First-principles data

With r2SCAN-D4//ωB97X-D3(BJ), we obtain for the gas-phase protolysis Pt(CH3)2(cod) + PH3 → Pt(CH3)(PH2)(cod) + CH4 (cod: 1,5-cyclooctadiene) (remark: the same calculation in ωB97M-V missed its lab check on transition metals' reaction enthalpies) a reaction enthalpy at 298 K of -91.0 kJ/mol.

With optB88-vdW//rev-vdW-DF2, we obtain for Ni(CH2CHCH) adsorbed on Al-terminated Ni2Al3(10-11) (remark: the same calculation in rev-vdW-DF2 missed its lab check) a formation energy (against Ni(s), CH4(g) and H2(g)) of 1.81 eV.

With rev-vdW-DF2, we obtain for an ordered monolayer of the thiol C18H38S (R-SH → RS* + ½ H2, R = octadecyl) on uncoated NiAl(110) substrate (3.46 × 10¹⁴ molecules/cm², 2 per cell) (remark: this kind of calculation missed its lab check; such changes were mostly too negative) a change in work function on coating of -1.30 eV.

With rev-vdW-DF2, we obtain for Si₂Cl₆(ads) → SiCl₂SiCl₃(ads) + Cl(ads) on NbSi₂(101̄2) (Si termination, I precoverage 5.2 nm⁻²) (cell cross-section 1.53 nm^2) (remark: this method missed its lab check on clean surfaces' barriers; DFT didn't follow the whole path; it binds differently on the clean surface) an energy of the transition state less that on the clean surface, both relative to the gas of 0.80 eV.

Calculations on the band of the symmetric C-H stretch of CH3 bonded to N (5 modes per cell) at the reacting site after the step O-H* + Hf(NMe2)4 → O-Hf(NMe2)3* + HNMe2 on AlN(101̄0) fully covered with Al–OH and N–H groups (one adsorbate per top-layer Al or N) (supercell cross-section 0.9 nm²) with r2SCAN+rVV10 (remark: noisy force constants; the product may have lower forms) yield a harmonic wavenumber (intensity-weighted mean) of 2906 cm-1, an anharmonic wavenumber (Morse estimate) of 2771 cm-1 and a harmonic wavenumber with D in place of H of 2089 cm-1.

With ωB97X-D3(BJ), we obtain for vapor-phase SiCl₂ insertion into a bond of Ti(CH₃)Cl₃ producing Ti(SiCl₃)(CH₃)Cl₂ a Hirshfeld charge on the Ti in the product of 0.40 e and a Hirshfeld charge on the Si in the product of 0.21 e.

With B2GP-PLYP-D3(BJ)//ωB97X-D3(BJ), we obtain for the gas-phase dissociative electron attachment e⁻ + CoCp(C4H6) → Co(C4H6) + Cp⁻ (ligand: butadiene) (remark: not checked against measurements; the double hybrid and the other functionals disagree; a ground state's spin is unsure) a thermochemical threshold energy at 0 K of 3.62 eV.

With r²SCAN, we obtain for BAs (space group F-43m) doped with 5.7×10²⁰ cm⁻³ C occupying 1.56% of the As sublattice (periodic arrangement of neutral dopant atoms, cell size and shape as in the undoped r2SCAN bulk) (remark: not checked against measurements) a change from spin-orbit coupling in the Fermi level's depth in the band (undoped host with as many holes in rigid bands) of 0.062 eV.

With rev-vdW-DF2, we obtain for HCOOH* on Ru(101̄5) bearing 1.2 pre-adsorbed 1,3-cyclohexadiene (chd) molecules per nm² (1.69 nm² cell, chd: 1,3-cyclohexadiene) a shortest bond from adsorbate O to surface Ru of 2.00 Å, a shortest bond from adsorbate C to surface Ru of 2.12 Å, a longest O-C bond length within the adsorbate of 1.44 Å, a C-H bond length within the adsorbate of 1.10 Å and a O-H bond length within the adsorbate of 0.99 Å.

With r²SCAN, we obtain for the 11 non-hydroxyl O atoms (those within 4 Å of the defect) at interstitial H (charge +1; as a hydroxyl; nearest metals Zn at 2.4 Å, Ga at 2.4 Å, Zn at 2.6 Å, In at 2.7 Å and Ga at 3.3 Å) in amorphous In-Ga-Zn oxide (In:Ga:Zn = 1:1:4) (remark: not checked against measurements; a learned potential made the glass; includes a lasting rearrangement of the glass; without the cell's charged background, about 0.2 eV higher per unit of positive charge) a mean initial-state O 1s binding-energy shift (relative to the same atoms without the defect) of 0.01 eV.

Calculations on vacancy-mediated Hf diffusion in Ti₅Si₃ (space group #193) (substitutional on the Ti site, paired with a Ti vacancy, chemical potentials limited by the elemental phases or spontaneous vacancy formation, competing compounds neglected) with r²SCAN (remark: this method missed its lab check; a structure wasn't relaxed in its final electronic state; diffusion in real samples may be far faster) yield an activation energy of diffusion with equilibrium vacancies (Ti-rich) of 5.77 eV and an activation energy of diffusion with equilibrium vacancies (Si-rich) of 4.47 eV.

With r²SCAN, we obtain for an O atom (bonded to 1 In, 1 Ga and 1 Zn at 1.82 to 2.07 Å) in amorphous mixed oxide of indium, gallium and zinc in the atomic proportions 3:2:1 (defect-free, melt-quenched sample 7) (remark: such values missed their lab check; a learned potential made the glass) a quadrupole coupling C_Q of ¹⁷O of 6.11 MHz and a field-gradient asymmetry η of 0.36.

Calculations on one H2O molecule in amorphous LaAlO3 (at one cell's lowest site, centred 2.27 Å from the nearest atom of the undisturbed glass, closest contact H to O 1.53 Å, at rest) with r2SCAN+rVV10 (remark: a learned potential made the glass; for the intact gas, which may also react with the glass) yield a Bader charge of the molecule of -0.07 e, a longest bond length in the molecule of 1.016 Å, a largest displacement of an atom of the glass of 0.41 Å and a strain energy of the glass of 0.52 eV.

With r2SCAN + one-dimensional multiphonon theory with HSE06 coupling, we obtain for a defect pair of a Hf-on-Ga substitution and a vacant O site in monoclinic Ga₂O₃ (Ga site with 6 O neighbours at a mean 2.00 Å and O site with 3 Ga neighbours at a mean 1.87 Å, magnetic moment 1 μ_B at q = +2 and 0 μ_B at q = +1, metastable configuration at q = +2) (remark: one charge is never the lowest (negative U); the pair isn't bound at some charges; the host also self-traps holes; from an extrapolated curve; the repulsion is overstated; such values missed their lab check badly, and real capture can be far faster) a direct multiphonon capture cross-section at 300 K (hole capture at charge +1) of 5e-21 cm².

With r2SCAN on r2SCAN+rVV10 geometries, we obtain for a C atom (in C5H7O2; bonded to O and 2 C; one of 2 alike) of reacted acetylacetone (enol) (split into C5H7O2 (on Sn) and H (on O)) on pristine (110) facet of rutile-type SnO₂ (coverage 0.78 × 10¹⁴ cm⁻²) (remark: other products may be lower; less sure, as electrons probably drifted into a level that the hole pulls down) a Bader charge of C (with the core hole, counting its charge) of -0.40 e and an adsorbate's gain of Bader electrons with the core hole (which overstates the charge transfer) of 0.25.

Calculations on a surface Hf atom (bonded to 4 F and 4 O; 2.2 Å below the adsorbate-free surface's top heavy atom) beside reacted AlHMe2 (split into CH3Al (on F) and CH4 (with no bond to the surface)) on fluorinated monoclinic HfO₂(1̄11) surface (18.3 F/nm²) (coverage 0.76 × 10¹⁴ cm⁻²) with HSE06 ΔSCF on r2SCAN+rVV10 geometries (remark: its lab check passed, but had no case like this; the surface is metastable, as it has a lower form; other products may be lower; less sure, as electrons probably drifted into a level that the hole pulls down; less sure for a transition metal in a compound) yield a core-level Hf 4f7/2 binding-energy shift (relative to the substrate's own line) of 1.01 eV.

Calculations on a defect pair of an Y-on-Sc substitution and a vacant Sc site in bixbyite Sc₂O₃ (in the lowest-lying minimum on its diffusion path) with HSE (remark: a rival form or path lies close; not checked against measurements) yield a relaxation volume (charge -3, Fermi level at the valence band top) of 17.6 Å³ and a relaxation volume (charge -3, Fermi level at the conduction band bottom) of 13.7 Å³.

Calculations on the product complex of the gas-phase protolysis MoH2(EtCp)2 + N2H4 → MoH2(NH2NH)(EtCp) + EtCpH (singlet; EtCpH: 1-ethylcyclopentadiene) with r2SCAN-D4//ωB97X-D3(BJ) (remark: not checked against measurements) yield an enthalpy at 298 K relative to the separated reactants of 62.6 kJ/mol.

Calculations on a defect pair of a Hf-on-Y substitution and a vacant Y site in cubic Y₂O₃ (space group #206) (q = -2, Y sites with Y–O = 2.28 Å (×6) and Y–O = 2.25–2.33 Å (×6), respectively) with r²SCAN yield a Bader charge of O (one atom 3.3 Å from the defect's centre) of -1.42 e, a Bader charge of Y (one atom 3.3 Å from the defect's centre) of 2.19 e, a Bader charge of O (one atom 3.8 Å from the defect's centre) of -1.45 e, a Bader charge of O (one atom 4.1 Å from the defect's centre) of -1.42 e, a Bader charge of O (one atom 4.2 Å from the defect's centre) of -1.42 e and a Bader charge of Y (mean over 2 atoms 4.6 Å from the defect's centre) of 2.19 e.

With r²SCAN, we obtain for Ni at the Σ13 (510)[001] symmetric tilt grain boundary in bcc Mo (one solute atom per 0.76 nm²) (remark: this method missed its lab check) a segregation energy from a substitutional site in bulk Mo (negative if bound) (most stable site) of -1.63 eV.

With rev-vdW-DF2, we obtain for a single Rh-for-Cu substitution in the uppermost atomic plane of Cu(111) (remark: this method missed its lab check on pure metals) a substitution energy (Rh taken from solid Rh, Cu returned to solid Cu) of 0.20 eV and a segregation energy (from the like site 4.1 Å deep, negative if this site is favored) of 0.27 eV.

With rev-vdW-DF2, we obtain for an ordered monolayer of the thiol C18H38S (R-SH → RS* + ½ H2, R = octadecyl) on uncoated TiC(100) substrate (4.29 × 10¹⁴ molecules/cm², 2 per cell) (remark: this kind of calculation missed its lab check; such changes were mostly too negative) a change in work function on coating of -1.88 eV.

Calculations on a free-standing 1.82 nm thick (111) film of OsAl (space group Pm-3m) (21 atomic layers, both faces Al-terminated, 300 K, current along [10-1]) with PBEsol + non-self-consistent spin-orbit coupling on rescaled r2SCAN geometries (remark: not checked against measurements) yield a ballistic conductance per width of 17.6 G₀/nm, a ballistic conductance per cross-sectional area of 0.751 ×10¹⁵ S/m², a ratio to the bulk's ballistic conductance per area of 0.601 and a ratio to the bulk's conductivity (at the same constant relaxation time) of 0.332.

Calculations on the elementary step SiHCl₃* → SiHCl₂* + Cl* on Mo₃Si(110) (Si termination) with CO pre-adsorbed at 3.0 per nm² (cell cross-section 1.35 nm^2) with harmonic transition-state theory on rev-vdW-DF2 (remark: this method missed its lab check on clean surfaces' barriers; any barrier to entering the layer is left out; DFT didn't follow the whole path) yield a log10 of the reaction probability per collision from the gas (300 °C, if the layer doesn't block it) of -0.4.

Calculations on the band of the rock of CH3 bonded to C (mixed with the C-C stretch of CH3 bonded to C; one mode per cell) at the reacting site before the step (O)2Hf(NEtMe)2* + H2O → (O)2Hf(NEtMe)(OH)* + HNEtMe (earlier: Hf(NEtMe)4 binds at O-H and loses NEtMe as HNEtMe, then the grafted group loses NEtMe as HNEtMe to another O-H) on amorphous SiO₂ surface model (OH coverage = 4.1 nm⁻²) (supercell cross-section 1.5 nm²) with r2SCAN+rVV10 (remark: such values missed their lab check in r2SCAN+rVV10; one small patch, and a learned potential made the glass) yield a harmonic wavenumber of 1074 cm-1.

With r²SCAN, we obtain for a Ga-on-Ta substitution in TaN (space group #189) (lowest-energy inequivalent site) (remark: not checked against measurements; may not be converged with the cell's size) a solution energy (against bulk Ga and bulk Ta) of 3.28 eV.

Calculations on a defect pair of an Al-on-Si substitution and a Si antisite on the Hf site in zircon-type HfSiO₄ (charge -2, spin 1/2, about C1 symmetry, nucleus: O with 1 Si at 1.67 Å, 1 Al at 1.75 Å and 1 Hf at 2.22 Å, 1.67 Å from the atom with the most spin) with HSE yield an isotropic ¹⁷O hyperfine coupling a of -56.6 MHz, an axial ¹⁷O hyperfine coupling b (A∥ = a + 2b) of -8.69 MHz, a quadrupole coupling eQVzz/h of ¹⁷O of -3.64 MHz, a field-gradient asymmetry η of 0.80, a net spin on the atom (in its Voronoi cell) of 0.051 electrons and a net s spin on the atom (in its PAW sphere) of 0.006 electrons.

Calculations on CH₃CH(CH₃)OH* decomposition to CH₃CH(CH₃)O* and H* on the (111) face of rhodium carrying 1.9 acetylacetonate groups per square nanometer (1.57 nm² cell, acac: acetylacetonate) with rev-vdW-DF2 (remark: the barrier may be too high, as the path starts above the reactants' lowest state) yield a O-H distance in the transition state (breaking bond) of 1.53 Å, a magnitude of the transition state's imaginary frequency (rigid slab) of 544 cm-1, a net Bader charge on the adsorbate in the transition state of -0.26 e and a zero-point correction to the forward barrier of -0.25 eV.

With DD-r2SCAN, we obtain for As on N's site next to Zn on Ga's site in wurtzite GaN (space group P63mc) (in its lowest form at each charge) (remark: not checked against measurements) a transition level above valence band (0/-1) of 1.74 eV, a pressure coefficient of the transition level's height above the valence band (0/-1) of 7 meV/GPa and a pressure coefficient of the transition level's depth below the conduction band (0/-1) of 30 meV/GPa.

Calculations on an O vacancy near the interface of amorphous Al2O3 on bixbyite In2O3(001) (7.2 Å into the bixbyite In2O3 from interface 2, at a site bonded to 4 In) with HISS (remark: one site in one model; shallow levels aren't counted) yield a stable charge with the Fermi level at the VBM of bixbyite In2O3 of 2 e and a stable charge with the Fermi level at the CBM of bixbyite In2O3 of 0.00 e.

With r²SCAN, we obtain for Al₃Sc (space group #221) (L12 structure, confined uniaxial strain perpendicular to (100), laterally clamped cell) (remark: past the first instability in r2SCAN) a distance between the Al-Al neighbours that the load stretches most (at 33% tensile strain) of 3.397 Å and a distance between the Al-Al neighbours that the load stretches most (at 36% tensile strain) of 3.446 Å.

With RPBE//r2SCAN+rVV10, we obtain for the etch step (*Si)(*SiH)2SiBr + H2O(g) → (*Si)(*SiH)SiBr(OH) + *SiH2 (H2O breaking the Si-Si chain bond) on H/Si(110) at a coverage of one H on every top-layer Si atom (supercell cross-section 1.25 nm²) (remark: not checked against measurements) an adsorption energy before reaction (negative if bound) of 0.00 eV and a reaction energy (from the separated reactants to the product) of 1.27 eV.